Calculated properties

optB88-vdW//rev-vdW-DF2 predicts that the reaction Ru(acac)2(CO)2* → Ru(acac)(CO)2* + acac* on Ru(0001) precovered with 5.7 NH per nm² (1.59 nm² cell, acac: acetylacetonate) (remark: the same calculation in rev-vdW-DF2 missed its lab check on clean surfaces' barriers; DFT didn't follow the whole path; the clean surface's value is doubtful) has a change in apparent activation energy relative to the clean surface, both measured from the gas phase of 0.66 eV. RPBE//rev-vdW-DF2 predicts that the reaction Mo((CH3)3CN)2(N(CH3)2)2* → Mo((CH3)3CN)2(N(CH3)2)* + N(CH3)2* on Mo(110) precovered with 24.0 B per nm² (slab cell with a surface area of 1.75 nm²) (remark: the search may have missed a lower arrangement of the layer; it binds differently on the clean surface) has a change in apparent activation energy relative to the clean surface, both measured from the gas phase of -1.13 eV. rev-vdW-DF2 gives HCOOH* → HCO* + OH* on CO/Rh(111) (CO precoverage = 9.9 nm⁻²) (slab cell with a surface area of 1.01 nm²) (remark: this method missed its lab check on clean surfaces' barriers; the barrier may be too high, as the path starts above the reactants' lowest state; the clean surface's value is doubtful) a change in apparent activation energy relative to the clean surface, both measured from the gas phase of 0.81 eV. RPBE//rev-vdW-DF2 predicts that the reaction Cu(dmap)2* → Cu(CH3N(CH3)CH2C(CH3)O)(dmap)* + H* on Al-terminated θ-CuAl2(001) precovered with 21.9 Cu per nm² (1.83 nm² cell, dmap: 1-dimethylamino-2-propoxide) (remark: the layer has a lower arrangement that the search missed; the barrier may be far too high, as the path may not begin at the reactant's lowest pose; the surface itself rearranges; the layer rearranges into a lower form than its reference; the layer is metastable; it binds differently on the clean surface) has a change in apparent activation energy relative to the clean surface, both measured from the gas phase of 0.70 eV. RPBE//rev-vdW-DF2 predicts that the transfer of one hydrogen atom from CCHCHCHC* to the surface, leaving CCHCHCC*, on O-modified NiAl(110) (Al/Ni-terminated, 8.5 preadsorbed O/nm²) (slab cell with a surface area of 0.94 nm²) (remark: the surface itself rearranges; the layer rearranges into a higher form than its reference, and a lower one may exist) has a change in apparent activation energy relative to the clean surface, both measured from the gas phase of 1.12 eV.